First-principles data

crystal & symmetry & method & remark & result \\
\hline
NaSn(CO3)(PO4) & P2_1/m, #11 & HSE06 & - & calculated smallest direct gap 5.45 eV; calculated Eg^SOC 5.39 eV; calculated Eg^dir (with SOC) 5.46 eV \\
C9H7Mo2N7O6 & P-1, #2 & r²SCAN+rVV10 & - & calculated smallest direct gap 2.30 eV \\
BaSrCaWO6 & P-1 & HSE06 & - & calculated smallest direct gap 4.53 eV; calculated Eg^SOC 4.49 eV; calculated Eg^dir (with SOC) 4.51 eV \\
CsRe3O6F10 & P-1, #2 & HSE06 & - & calculated smallest direct gap 4.98 eV; calculated Eg^SOC 4.87 eV; calculated Eg^dir (with SOC) 4.88 eV \\
beta-BaHf(PO4)2 & - & HSE06 & - & calculated smallest direct gap 6.38 eV; calculated Eg^SOC 6.25 eV; calculated Eg^dir (with SOC) 6.33 eV \\
SmAlO3 & Pnma, #62 & HSE06 & 4f levels left out & calculated smallest direct gap 6.21 eV \\
Sr3Te2Se & Immm, #71 & r²SCAN+rVV10 & - & calculated smallest direct gap 2.66 eV; calculated Eg^SOC 1.90 eV \\
C16H12FNO3 & P-1, #2 & r²SCAN+rVV10 & - & calculated smallest direct gap 2.72 eV \\